Calculated properties

Crystal & Symmetry & Functional & Remark & Result \\
\hline
LiNaTe & No. 216 & HSE06+BSE & - & refractive index at 589 nm including excitonic effects 2.613 \\
Ge7C & No. 8 & SevenNet-0 (machine-learned potential) & doubtful: it relaxed to a cell whose proportions differ from the given one's by over 8% & formation energy from the elements 0.27 eV/atom \\